Calculated properties

| Formula | Symmetry | Theory | Result |
|---|---|---|---|
| Ca2PbCdCl8 | #10 | r²SCAN+rVV10 | centroid of the occupied Cl 3p PDOS (E_VBM = 0) -1.85 eV |
| BaSrAuAl | R3m | r²SCAN+rVV10 | reflectance (λ = 450 nm) 57 %; reflectance (λ = 550 nm) 59 %; reflectance (λ = 633 nm) 60 %; reflectance (λ = 650 nm) 62 % |
| Bi2CdO2Se2 | #137 | r²SCAN | shortest Bi–O bond length 2.32 Å; shortest Cd–Se bond length 2.66 Å |
| KCu(HSeO3)2Cl | #13 | HSE | calculated Eg (direct) 3.69 eV |
| La2Ru2Ge2C | C2/m | r²SCAN | (ρλ)_max (worst transport axis) 39.5 ×10⁻¹⁶ Ω m² |
| Ba2CrO5 | C2/m | r²SCAN | me* (DOS) 12 m_e; effective conduction band density of states (300 K) 1.1e+21 cm^-3; energy separation between the two lowest conduction bands 0.00 eV; valence-band hole effective mass 3.7 m_e; hole DOS effective mass 5.5 m_e; NV (300 K) 3.2e+20 cm^-3 |
| CeEu3O6 | #148 | r²SCAN | g(EF) 1.13 per eV per atom |
| BaLaIr4Ge4 | #123 | r²SCAN | Ba 5d partial density of states at the Fermi level per eV per Ba atom 0.66; La 5d partial density of states at the Fermi level per eV per La atom 1.21; La 4f partial density of states at the Fermi level per eV per La atom 0.078; Ir 5d partial density of states at the Fermi level per eV per Ir atom 0.36; Ge 4s partial density of states at the Fermi level per eV per Ge atom 0.027; Ge 4p partial density of states at the Fermi level per eV per Ge atom 0.25 |
| MgPt9Sn2 | #123 | r²SCAN | absorption cross section per particle volume (C_abs/V) for a small sphere immersed in water, 400 to 700 nm 11 μm²/μm³; absorption cross section per particle volume (C_abs/V) for a small sphere immersed in water, 700 to 1350 nm 2.9 μm²/μm³ |
| HfCoIrAl | #216 | r²SCAN | magnitude of the Co spin magnetic moment with spin-orbit coupling 1.43 Bohr magnetons |
| Sr3Pt2Bi4 | #12 | r²SCAN+rVV10 | Pt 5d orbital occupancy per atom 9.2; barycentre of the filled part of the Pt 5d band referenced to the Fermi energy -3.20 eV; Bi 6s orbital occupancy per atom 1.8; barycentre of the filled part of the Bi 6s band referenced to the Fermi energy -11.21 eV; Bi 6p orbital occupancy per atom 3.9; barycentre of the filled part of the Bi 6p band referenced to the Fermi energy -2.76 eV |
| Ba2MgReN4 | #11 | r²SCAN | imaginary dielectric function ε2 (interband only) at 0.5 eV 9.4; imaginary dielectric function ε2 (interband only) at 0.75 eV 5.2; imaginary dielectric function ε2 (interband only) at 1 eV 4.0; imaginary dielectric function ε2 (interband only) at 1.25 eV 2.8; imaginary dielectric function ε2 (interband only) at 1.5 eV 1.9; imaginary dielectric function ε2 (interband only) at 2 eV 1.1 |
| Ag4Te3 | #227 | r²SCAN+rVV10 | perceptual lightness L* 41; a* (CIELAB colour) 19; CIE 1976 b* coordinate -27; chroma in the CIE L*a*b* colour space 33 |
| La2NiIr2 | #71 | r²SCAN | shear elastic modulus 23.9 GPa; tensile modulus 67.1 GPa; ν 0.40; mass density 11.4 g cm⁻³; bulk modulus 116 GPa; A^U 2.9 |
| MnGeCl4 | #12 | r²SCAN+U+rVV10 shifted to the HSE06 gap | refractive index at 589 nm for light polarized almost perpendicular to the bc plane 2.03; refractive index for 589 nm light polarised parallel to the b-axis 2.12; refractive index n for 589 nm light polarised at 4° to the c axis 2.16 |
| BaRh2Ga2 | #70 | r²SCAN | imaginary dielectric function ε2 (interband only) at 0.5 eV 56; imaginary dielectric function ε2 (interband only) at 0.75 eV 43; imaginary dielectric function ε2 (interband only) at 1 eV 28; imaginary dielectric function ε2 (interband only) at 1.25 eV 23; imaginary dielectric function ε2 (interband only) at 1.5 eV 24; imaginary dielectric function ε2 (interband only) at 2 eV 20 |